Computed values

formula; case; functional; shortest Si-Cu distance from the solute [Å]; Bader charge of the Si solute [e]; Voronoi volume of the Si solute [Å³]
Si at the Σ9 (111)/(-1-15)[1-10] asymmetric tilt grain boundary in fcc Cu; most stable site, one solute atom per 1.00 nm²; r2SCAN; 2.39; 0.16; 10.8